Compound & Method & d$_{min}$(adatom–Pt) at the lowest-energy adsorption site [Å] & Perpendicular height over the clean surface's highest atom, in the most favorable site [Å] & Bader charge q in the most favorable site [e] & abs(m$_{s}$) of the adatom from Hirshfeld partitioning, lowest-energy adsorption site [μB] \\
\hline
Ge_1 on Pt(100) & r²SCAN+rVV10 & 2.44 & 1.43 & 0.67 & 0.00 \\